Simulation summary

Crystal  Space group  System  Theory  Remark  Result
Rh2Cu3Ni3  Pmmn  2 + 2 superlattice  r2SCAN  -  D(E) averaged from about 0.4 eV below to about 0.4 eV above EF 0.976 states/eV per atom; spin polarisation in the vicinity of the Fermi level -46.49 %; largest atomic spin magnetic moment 0.784 μB
Y2Fe2In  Cmmm  -  r2SCAN  -  mean atomic volume 20.7 Å³/atom
Ir2SnGe  Pbcm  2 + 2 superlattice  r2SCAN  -  D(E) averaged from about 0.4 eV below to about 0.4 eV above EF 0.336 states/eV per atom
rhombohedral NbWS4  R-3m  superlattice with a 1 + 1 repeat  r2SCAN+D3(BJ)  -  volumetric mass density 5.936 g/cc; mean nearest-neighbor separation 2.442 Å; unit-cell parameter a 3.291 Å; unit cell dimension c 36.23 Å; avg. distance from Nb to its 6 NNs 2.459 Å; avg. distance from W to its 6 NNs 2.425 Å
Zn2VSe2S2  C2  1 + 1 superlattice  PBEsol  -  net magnetization 0.14 μB/atom
trigonal FrKAgAuTe2  P3m1  superlattice with a 1 + 1 repeat  PET-MAD-S 1.6 (machine-learned potential)  -  modulus of rigidity (Hill average) 9.10 GPa; Young's modulus (Voigt–Reuss–Hill average) 23.58 GPa; highest Γ-point phonon frequency of the simulation cell 137.6 cm^-1; ν_VRH 0.295; aggregate compressional wave velocity VP 2.197 km/s; transverse acoustic velocity vT in polycrystalline form 1.184 km/s
tetragonal MnMoCo2Ni4  P4/mmm  superlattice with a 1 + 1 repeat  PBEsol+DMFT  -  computed bandgap energy 0.00 eV
hexagonal MnCdSe2  P-6m2  superlattice with a 4 + 4 repeat  PBEsol  not the ground state  mean atomic volume 20.2 Å³/atom